First-principles data

Q: What does r2SCAN + spin-orbit coupling give for n-type carriers in gallium sesquiselenide in I4_1md, #109?
A: The Seebeck coefficient at 900 K and a carrier concentration of 1e+18 cm⁻³ is -679 μV K⁻¹, the Seebeck coefficient at 900 K and a carrier concentration of 1e+19 cm⁻³ is -481 μV K⁻¹, the Seebeck coefficient at 900 K and a carrier concentration of 1e+20 cm⁻³ is -287 μV K⁻¹ and the Seebeck coefficient at 900 K and a carrier concentration of 1e+21 cm⁻³ is -117 μV K⁻¹.

Q: What does r2SCAN + spin-orbit coupling give for p-type carriers in SrAu2F8 in I422, #97 (remark: The holes are so heavy that they may hop rather than move in bands, which the calculation assumes)?
A: The Seebeck coefficient at 900 K and a carrier concentration of 1e+18 cm⁻³ is 864 μV K⁻¹, the Seebeck coefficient at 900 K and a carrier concentration of 1e+19 cm⁻³ is 665 μV K⁻¹, the Seebeck coefficient at 900 K and a carrier concentration of 1e+20 cm⁻³ is 467 μV K⁻¹ and the Seebeck coefficient at 900 K and a carrier concentration of 1e+21 cm⁻³ is 266 μV K⁻¹.

Task: estimate the HSE06 + spin-orbit coupling result for n-type carriers in Sr2InGaO5 in Cmc2_1, #36.
Answer: Seebeck coefficient at 900 K and a carrier concentration of 1e+18 cm⁻³ -495 μV K⁻¹, Seebeck coefficient at 900 K and a carrier concentration of 1e+19 cm⁻³ -299 μV K⁻¹ and Seebeck coefficient at 900 K and a carrier concentration of 1e+20 cm⁻³ -127 μV K⁻¹

Task: estimate the HSE06 + spin-orbit coupling result for p-type carriers in defect chalcopyrite HgAl2Te4.
Answer: Seebeck coefficient at 900 K and a carrier concentration of 1e+18 cm⁻³ 658 μV K⁻¹, Seebeck coefficient at 900 K and a carrier concentration of 1e+19 cm⁻³ 462 μV K⁻¹, Seebeck coefficient at 900 K and a carrier concentration of 1e+20 cm⁻³ 276 μV K⁻¹ and Seebeck coefficient at 900 K and a carrier concentration of 1e+21 cm⁻³ 120 μV K⁻¹

Task: estimate the HSE06 + spin-orbit coupling result for p-type carriers in Ag2GaAlO4 in I-4, #82.
Answer: Seebeck coefficient at 900 K and a carrier concentration of 1e+18 cm⁻³ 861 μV K⁻¹, Seebeck coefficient at 900 K and a carrier concentration of 1e+19 cm⁻³ 663 μV K⁻¹, Seebeck coefficient at 900 K and a carrier concentration of 1e+20 cm⁻³ 464 μV K⁻¹ and Seebeck coefficient at 900 K and a carrier concentration of 1e+21 cm⁻³ 266 μV K⁻¹

Task: estimate the r2SCAN + spin-orbit coupling result for electrons in SrRh2Ga2 in Fddd (remark: The undoped crystal's own electrons and holes change the coefficient by 10 μV/K or more up to 10¹⁹ per cm³ at 300 K, up to 10²⁰ at 600 K and up to 10²¹ at 900 K, and the second set's often at heavier doping and lower temperature too. Those values hang on the gap, and on giving electrons and holes the same relaxation time. HSE06 gives these bands a gap of 0.05 eV).
Answer: Seebeck coefficient at 900 K and a carrier concentration of 1e+18 cm⁻³ -31 μV K⁻¹, Seebeck coefficient at 900 K and a carrier concentration of 1e+19 cm⁻³ -35 μV K⁻¹, Seebeck coefficient at 900 K and a carrier concentration of 1e+20 cm⁻³ -75 μV K⁻¹ and Seebeck coefficient at 900 K and a carrier concentration of 1e+21 cm⁻³ -142 μV K⁻¹

Task: estimate the HSE06 + spin-orbit coupling result for n-type carriers in scandium(III) fluoride in Pm-3m, #221.
Answer: Seebeck coefficient at 900 K and a carrier concentration of 1e+18 cm⁻³ -846 μV K⁻¹, Seebeck coefficient at 900 K and a carrier concentration of 1e+19 cm⁻³ -648 μV K⁻¹, Seebeck coefficient at 900 K and a carrier concentration of 1e+20 cm⁻³ -449 μV K⁻¹ and Seebeck coefficient at 900 K and a carrier concentration of 1e+21 cm⁻³ -252 μV K⁻¹

Q: What does r2SCAN + spin-orbit coupling give for n-type carriers in Mg3MoN4 in Pmn2_1, #31?
A: The Seebeck coefficient at 900 K and a carrier concentration of 1e+18 cm⁻³ is -829 μV K⁻¹, the Seebeck coefficient at 900 K and a carrier concentration of 1e+19 cm⁻³ is -631 μV K⁻¹, the Seebeck coefficient at 900 K and a carrier concentration of 1e+20 cm⁻³ is -432 μV K⁻¹ and the Seebeck coefficient at 900 K and a carrier concentration of 1e+21 cm⁻³ is -232 μV K⁻¹.